| Compound | Symmetry | System | Theory | Theoretical band gap [eV] |
|---|---|---|---|---|
| Ga<sub>2</sub>SeS | - | nanosheet | HSE06 | 2.96 |
| Mg<sub>4</sub>SnSiO<sub>8</sub> | P2/m | - | AM05 | 3.38 |
| SbP<sub>2</sub> | P2<sub>1</sub>/m | - | PBE+D3(BJ) | 0.00 |
| Cd<sub>2</sub>SeTe | P-4m2 | (001)-plane biaxial strain: +3% | optB88-vdW | 0.19 |
| MoSi2 | Fm-3m | - | BLYP | 0.00 |
| La<sub>2</sub>Cl<sub>3</sub>Br<sub>3</sub> | P-6 | - | HSE06 | 5.04 |
| GeHf<sub>5</sub>N<sub>8</sub> | R-3m | - | WC | 0.49 |
| RbAgI<sub>2</sub> | P-3m1 | in the RbAgBr<sub>2</sub> lattice | HSE06+D3(BJ) | 3.50 |